With PET-OMAD-S (machine-learned potential), we obtain for TiNiCuAl in F-43m (at 4 GPa) an atomic volume of 12 Å3/atom.
Calculations on Al₂GaBAs₄ in No. 25 with MS1 yield an atomic volume of 21 Å3/atom.
With r2SCAN, we obtain for CuAlSSe in No. 24 an atomic volume of 20 Å3/atom.
With HSE06, we obtain for LaRhNiP2 in I-4m2 an atomic volume of 16 Å3/atom.
With PBEsol, we obtain for TaNbCu₃Al₃ in No. 99 (biaxially strained by +3% in the (001) plane) an atomic volume of 15 Å3/atom.
Calculations on TiRh₅ in No. 65 with HSE06 yield an atomic volume of 14 Å3/atom.
Calculations on Zr₃IrZnNiAl₃ in No. 174 with r2SCAN yield an atomic volume of 17 Å3/atom.
Calculations on K₃PS₃ in No. 160 with HSE06 yield an atomic volume of 28 Å3/atom.